Simulation summary

PET-OMat-S (machine-learned potential) run on Ir2Co4Pt (Imm2), (100) surface, 5.2 Å film finished: γ_surf = 2.4 J/m^2
r2SCAN+SOC run on PdTa3 (Pm-3n), V_Ta^{0} center, supercell size: 32 atoms finished: electronic DOS in a window of about ±0.4 eV centered on the Fermi energy = 0.812 states/eV per atom
LDA run on GaIn4AsSb4 (R3m) finished: electronic DOS in a window of about ±0.4 eV centered on the Fermi energy = 0.074 states/eV per atom
MACE-MPA-0 (machine-learned potential) run on SnZnCa (Pnma) finished: Hill shear modulus = 28.23 GPa, Young's modulus E in the Hill approximation = 69.84 GPa, polycrystalline Poisson's ratio ν (Hill average) = 0.237, longitudinal sound speed in the polycrystalline material = 3.991 km s⁻¹, shear sound speed (polycrystalline) = 2.343 km s⁻¹, Debye temperature from elastic constants = 267.6 K
r2SCAN run on chalcopyrite CdSnAs2 (I-42d), Cu substituting for Cd, 1 in 8 finished: cell length a = 6.071 Å, unit-cell parameter c = 12.06 Å, average distance from the dopant site to its 4 nearest neighbors = 2.412 Å, relative variation of the volume per atom = -2.282 %
HSEsol run on GaAuBrI3 (P1), 2D sheet, 2L (remark: doubtful) finished: ionisation energy = 7.1 eV
r2SCAN run on CoAsP (P2_1/c) (remark: doubtful: two programs disagree under PBEsol) finished: refractive index n (λ = 589 nm) = 5.091, extinction coefficient κ (λ = 589 nm) = 1.518
r2SCAN run on IrSr4O6 (R-3c), Br_O center, 1 of 24 replaced finished: total magnetic moment per cell = 3 μB, max. atomic spin moment ms = 0.525 μB
PBEsol run on RbCuO (I4/mmm), K substituting for Rb, 1 in 12 finished: calculated largest gap near EF = 1.106 eV, calculated E_gap (HOMO-LUMO) = 1.106 eV
revPBE0 run on ScBaNaSi2O7 (P2_1/m), N_O center (site 1 of 5), 1 of 14 replaced (remark: doubtful) finished: calculated largest gap near EF = 3.926 eV
vdW-DF-cx run on AlTe (Fm-3m) finished: bulk modulus K = 55 GPa
PET-OMAD-S (machine-learned potential) run on NbTi2Ge6 (C222) finished: formation enthalpy = -0.5 eV atom⁻¹
HSE06 run on Sn2GaTi6 (P31m) finished: electronic DOS in a window of about ±0.4 eV centered on the Fermi energy = 0.601 states/eV per atom
MACE-MPA-0 (machine-learned potential) run on Mo4Nb (I4/m), (101)-oriented surface, d_slab = 8.6 Å finished: γ_surf = 3.1 J/m^2
r2SCAN+SOC run on TiIrZnGa (F-43m), (110) surface, 10.8 Å film finished: electron work function = 4.5 eV
HSE06 run on Zn4Cd2S3Se3 (Pm), V_S^{0} center (site 2 of 3), supercell size: 24 atoms finished: calculated largest gap near EF = 1.998 eV, calculated E_gap (HOMO-LUMO) = 1.998 eV